First-principles data

With HSE06, we obtain for a random substitutional alloy of PbTeSe (Se fraction 0.886) (space group Fm-3m, no. 225) a calculated band gap of 0.8 eV.

With r2SCAN with HSE06 band edges, we obtain for the oxygen vacancy in NbAlBaO5 (space group C2/c, no. 15) (8f site at (0.2, 0.43, 0.9), most favorable growth conditions for the defect) (remark: further charges may be stable) a formation energy with Fermi level in mid gap of -1.93 eV.